Calculated properties

| Crystal | Symmetry | Theory | Result |
|---|---|---|---|
| ZnBaB₂O₅ | C2, no. 5 | DFT-HSE06 | formation energy -2.52 eV per atom |
| IrBi₂O₆ | P4₂/mnm, no. 136 | DFT-r2SCAN | density 9.25 g/cm³; energy above competing phases 57 meV/atom; cohesive energy 4.20 eV/atom; states at Fermi level 0.17 per eV per atom |
| Nb₃HfC₄ (101) | C2/m, no. 12 | DFT-r2SCAN | work function 3.48 eV |
| magnesium tetraphosphide | P2₁/c, no. 14 | r2SCAN+rVV10 | bulk modulus 66 GPa |
| Cu₃Ti₅ | P4/mmm, no. 123 | DFT-r2SCAN | volume 15.0 Å³ per atom |
| RhBa | Cmcm, no. 63 | DFT-r2SCAN | theoretical band gap 0.00 eV |
| MnIrO4 | Cmmm | DFT-r2SCAN | mean surface energy of the equilibrium shape 1.51 J/m²; share of the equilibrium shape on its main form of face 38 %; flatness of the equilibrium shape 1.496; elongation of the equilibrium shape 1.09; sphericity of the equilibrium shape 0.89; formation energy of a 5 nm particle -1.316 eV per atom |
| Zn₂Eu₂As₃ | C2/m, no. 12 | r2SCAN+rVV10 | largest atomic moment 6.81 μB; magnetisation 1.04 T; size of the spin polarisation at Fermi level 52 %; lead of parallel spins over the best other order 5 meV per magnetic atom |